Computed values

With AM05, we obtain for N3 Nb1 Zr2 (P-3m1) a density of states within about 0.2 eV of the Fermi level of 0.373 states/eV per atom.

With LDA, we obtain for MnO (I-4m2) (-0.75% biaxial strain in the (001) plane) a lattice constant a of 3.246 Å, a lattice constant c of 4.277 Å, a density of 5.229 g/cm³, a mean distance to the nearest neighbour of 1.943 Å, a shortest distance from O to its first shell of neighbours of 1.943 Å and a longest distance from O to its first shell of neighbours of 1.943 Å. Experiment gives unstrained MnO (manganosite, cubic, Fm-3m) a density of 5.364 g/cm³ (specific gravity).

With PBE, we obtain for Al8 La2 Mn1 (P4/mmm) an energy of formation of -0.27 eV/atom.

Calculations on Al1 In2 N4 Y1 (Pm) with PBE0@PBE yield a computed band gap of 2.50 eV.

Calculations on Ga3AlPAs3 (Amm2) (+1.6% uniaxial strain along [010]) with HSE06@PBE yield a computed band gap of 1.34 eV.

Calculations on In2PAs (P-4m2) (-1% uniaxial strain along [001]) with GFN1-xTB (tight binding) yield a volume of 27.2 Å³/atom.

With rigid-ion Morse (force field), we obtain for Al1 O7 Sc1 Si2 (C2) (-1.5% biaxial strain parallel to (100)) a volume of 10.6 Å³/atom.

With PBEsol, we obtain for ordered W0.5Mo0.5S3 (Pmma) (remark: doubtful: it relaxed to a cell whose proportions differ from the given one's by over 8%) a volume of 28.6 Å³/atom.